{"formula": "Zr5CuSn3", "sg": "P6_3/mcm", "case": "uniaxial strain ε = +1.5% along [0001]", "xc": "r²SCAN", "V/N [Å³/atom]": 21.3}
{"formula": "CuPt-ordered In0.5Ga0.5P", "xc": "PBE+D3(BJ)", "V/N [Å³/atom]": 23.0}